First-principles data

Within DFT (PBEsol), cubic TaCoGe [F-43m] is found to have a mean electronic relative permittivity of 20.00, a long-wavelength refractive index (mean over directions) of 4.472 and a birefringence (extraordinary less ordinary index) of 0.000.
Within rev-vdW-DF2, SiCl3Br [Pmn21] is found to have a computed band gap of 4.70 eV.
La2NiO2 [I4/mmm] (on the lattice of La2NiN2) was studied in HSE06 hybrid DFT, where its computed band gap equals 0.00 eV.
Zr2InN [R3m] was studied in MS-B86bl, where its density of states within about 0.2 eV of the Fermi level equals 0.427 states/eV per atom and its mean Fermi velocity equals 4.059 10⁵ m/s.